Simulation summary

Q: What does PBEsol give for LiYGe (space group P-62m)?
A: The energy of formation is -0.77 eV/atom.

Q: What does r²SCAN0 give for Sr16SnSi7O32 (space group P1)?
A: The energy of formation is -3.21 eV/atom.

Q: What does r2SCAN give for PbHoCuSe3 (space group Pnma, orthorhombic)?
A: The energy of formation is -1.19 eV/atom.

Task: estimate the r²SCANh result for Pb24Ti7SnO40 (space group P1, triclinic).
Answer: energy of formation -1.85 eV/atom

Task: estimate the r2SCAN result for Mg2Rh5SiB2 (space group P4/mbm, tetragonal).
Answer: energy of formation -0.75 eV/atom

Task: estimate the r²SCANh result for Ag8PbCd3Zn12Ga8S32 (space group P1).
Answer: energy of formation -0.80 eV/atom

Task: estimate the r2SCAN result for Ba2Sc2O5 (space group Ima2).
Answer: energy of formation -3.42 eV/atom

Q: What does r2SCAN give for Cu3Au-type MnPt3?
A: The energy of formation is -0.52 eV/atom.

Q: What does r2SCAN give for Gd2Tl3Sn3 (space group Pmmm)?
A: The energy of formation is -0.38 eV/atom.

Task: estimate the r²SCAN+U result for CaLaCrVO6 (space group Pc, monoclinic).
Answer: energy of formation -3.06 eV/atom

Task: estimate the r2SCAN result for V72CuGe23N24 (space group Fmm2).
Answer: energy of formation -0.80 eV/atom

Task: estimate the r2SCAN result for Na2HgSnS4 (space group I-4, tetragonal).
Answer: energy of formation -0.80 eV/atom

Task: estimate the r2SCAN result for Hf2SnC MAX phase (space group P63/mmc).
Answer: energy of formation -0.83 eV/atom

Task: estimate the r2SCAN result for SrZn3Ga (space group I-4m2, tetragonal).
Answer: energy of formation -0.32 eV/atom

Q: What does r2SCAN give for AgAl3Sb2Te2 (space group P-4m2, tetragonal)?
A: The energy of formation is -0.34 eV/atom.

Task: estimate the r2SCAN result for Ni3RhGa4 (space group R3, rhombohedral).
Answer: energy of formation -0.45 eV/atom